DFT results

HSE06 on r2SCAN geometries run on a-InGaZnO4 obtained at a quenching rate of 270 K ps⁻¹, O atom (bonded to 3 In and 1 Ga; 2.92 Å from the defect) at an O vacancy holding one H (charge +1; as H on metal; the missing O was bonded to 2 In, 1 Ga and 1 Zn; nearest metals Ga at 1.8 Å, In at 2.2 Å, In at 2.3 Å, Zn at 2.4 Å and In at 3.6 Å) (remark: such values missed their lab check; a learned potential made the glass) finished: quadrupole coupling C_Q of ¹⁷O = 2.00 MHz
r2SCAN on RPBE geometries run on Co (P63/mmc, no. 194), silicon solute on a cobalt site at an edge ⟨a⟩ dislocation on the basal plane, b = 1/3⟨11-20⟩, ξ ∥ ⟨1-100⟩, gliding on (0001), periodic images of the defect 8.7 Å apart along the line (remark: this method missed its lab check in other metals; this method wrongly puts fcc cobalt below hcp) finished: binding energy to the dislocation (positive if they attract) = 0.08 eV
RPBE on rescaled r2SCAN geometries run on TiSi2 (Fddd), N trapped at a vacancy of Ti, N next to 2 Si, including the vacancy's formation, N taken from NH3 with release of H2, removed Ti referred to the pure element (remark: not checked against measurements) finished: solution energy (without zero-point energy) = 5.04 eV, solution energy (with zero-point energy from r2SCAN) = 4.63 eV
r2SCAN+rVV10 with PBEsol's Born charges and ε∞ run on Ruddlesden–Popper (RP) compound Ca2HfO4, (001) film at -2% biaxial strain, space group Pbca, the ideal Ruddlesden-Popper cell's axes a ≤ b, single domain at 0 K and fixed strain (remark: not checked against measurements) finished: mean static permittivity = 17.6, static permittivity normal to the film = 14.5, static permittivity along a = 19.2, static permittivity along b = 19.2, static permittivity along c = 14.5